Crystal  Space group  Case  Method  Remark  Result
Rb₂K₂TeSe  Imma  -  GGA-PBEsol  -  volume 42.9 Å³ per atom
Zn₃NaTlO₄  Cm  -  EV93  -  mean electron effective mass 0.79 electron masses
Al₇P₂As₃Bi₂  R3m  -  PET-OMat-S (machine-learned potential)  -  shear modulus (Hill average) 30.73 GPa; Young's modulus (Hill average) 78.39 GPa; elastic constant C11 99.20 GPa; elastic constant C12 34.10 GPa; elastic constant C13 35.63 GPa; elastic constant C33 115.8 GPa
ZrHfO₄  P4̄m2  (001) plane strained biaxially by +2.4%  GGA-PBEsol  -  energy relative to the unstrained cell 21.60 meV/atom; mean in-plane stress, positive in tension 13.13 GPa
GdPdBi  P42/mmc  -  SCAN+rVV10  -  net magnetic moment 2.51 μB per atom
MoNi3Cu4  P-4m2  on the lattice of CoNi3Cu4  HSE  -  calculated band gap 0.00 eV
SnZnCdO₄  Pmma  uniaxially strained by -3% along [001], zero transverse strain  GGA-PBEsol  doubtful: two programs disagree under PBEsol  energy relative to the unstrained cell 7.849 meV/atom
GaZnAg₆  P6̄m2  pressurized to 6 GPa  r²SCAN  doubtful: the k-mesh, or the interpolation on it, may be too coarse  density of states within about 0.2 eV of the Fermi level 0.269 states/eV per atom